{"compound": "InPt9Ti2", "space_group": "P4/mmm, #123", "system": "vanadium-for-Ti substitution, 1 in every 4 substituted", "method": "TM", "DOS near EF (about ±0.4 eV) [states/eV per atom]": 0.516, "electron spin polarization in an energy window around EF [%]": 18.74, "largest local magnetic moment (spin contribution) [μ_B]": 0.983}